Computed values

| Formula | System | Theory | Remark | Molecular adsorption energy (negative if bound) [eV] |
|---|---|---|---|---|
| non-crystalline SiO$_2$ with 4.1 surface OH groups per square nanometer | trimethylaluminium adsorbed on a full inhibitor layer of (dimethylamino)trimethylsilane (bound by SiMe3(NMe2) + H* → SiC3H9* + C2H7N; 2.8 per nm²), A = 1.45 nm² per cell | r2SCAN+rVV10 | not checked against measurements; one patch of a glass that a learned potential made; the slab has a lower form | -0.56 |